r2SCAN on HSE06 geometries predicts that a defect pair of a native silicon interstitial and antimony on a lattice site in c-Si (charge 0, spin 1/2, about Cs symmetry, nucleus: Sb with 2 Si at 2.45 to 2.47 Å, part of the defect and with the most spin) (remark: the isotropic part lacks core polarization; in a test radical the isotropic part was over 25% off the all-electron value) has an isotropic part of the ¹²¹Sb hyperfine tensor of -158 MHz and an anisotropic HFCC A<sub>dip</sub>(¹²¹Sb) (with A∥ = A<sub>iso</sub> + 2A_dip) of 308 MHz.

r2SCAN on HSE06 geometries gives antimony replacing zinc in wurtzite ZnO [P6<sub>3</sub>mc] (charge +2, spin 1/2, about C3v symmetry, nucleus: Sb with 4 O at 1.99 Å, part of the defect and with the most spin) (remark: this charge is never the stable one; the isotropic part lacks core polarization; in a test radical the isotropic part was over 25% off the all-electron value) an isotropic part of the ¹²¹Sb hyperfine tensor of 10046 MHz and an anisotropic HFCC A<sub>dip</sub>(¹²¹Sb) (with A∥ = A<sub>iso</sub> + 2A_dip) of 5.49 MHz.

DD-PBE0 on HSE06 geometries gives antimony replacing silicon in β-Si<sub>3</sub>N<sub>4</sub> (charge 0, spin 1/2, about Cs symmetry, nucleus: Sb with 4 N at 1.99 to 2.03 Å, part of the defect and with the most spin) (remark: this charge is never the stable one; the isotropic part lacks core polarization) an isotropic part of the ¹²¹Sb hyperfine tensor of 9929 MHz and an anisotropic HFCC A<sub>dip</sub>(¹²¹Sb) (with A∥ = A<sub>iso</sub> + 2A_dip) of 133 MHz.

HSE06 hybrid DFT gives Sb on Si's site in Si2N2O [Cmc21] (charge 0, spin 1/2, about C1 symmetry, nucleus: Sb with 1 O at 1.98 Å and 3 N at 1.99 to 2.02 Å, part of the defect and with the most spin) (remark: the isotropic part lacks core polarization) an isotropic part of the ¹²¹Sb hyperfine tensor of 8947 MHz and an anisotropic HFCC A<sub>dip</sub>(¹²¹Sb) (with A∥ = A<sub>iso</sub> + 2A_dip) of 153 MHz.

DD-PBE0 on HSE06 geometries gives antimony replacing silicon in alpha-quartz SiO<sub>2</sub> [P3<sub>2</sub>21] (charge 0, spin 1/2, about C1 symmetry, nucleus: Sb with 4 O at 1.90 to 1.99 Å, part of the defect and with the most spin) (remark: the isotropic part lacks core polarization) an isotropic part of the ¹²¹Sb hyperfine tensor of 9967 MHz and an anisotropic HFCC A<sub>dip</sub>(¹²¹Sb) (with A∥ = A<sub>iso</sub> + 2A_dip) of 161 MHz.

HSE06 hybrid DFT gives antimony replacing zirconium in monoclinic ZrO<sub>2</sub> [P2<sub>1</sub>/c] (charge 0, spin 1/2, about C1 symmetry, nucleus: Sb with 6 O at 2.01 to 2.30 Å, part of the defect and with the most spin) (remark: this charge is never the stable one; the isotropic part lacks core polarization) an isotropic part of the ¹²¹Sb hyperfine tensor of 16103 MHz and an anisotropic HFCC A<sub>dip</sub>(¹²¹Sb) (with A∥ = A<sub>iso</sub> + 2A_dip) of 78.5 MHz.

r2SCAN on HSE06 geometries gives Sb on N's site in wurtzite GaN [P63mc] (charge +1, spin 1/2, about C1 symmetry, nucleus: Sb with 4 Ga at 2.40 to 2.48 Å, part of the defect and with the most spin) (remark: the isotropic part lacks core polarization; in a test radical the isotropic part was over 25% off the all-electron value) an isotropic part of the ¹²¹Sb hyperfine tensor of -181 MHz and an anisotropic HFCC A<sub>dip</sub>(¹²¹Sb) (with A∥ = A<sub>iso</sub> + 2A_dip) of 374 MHz.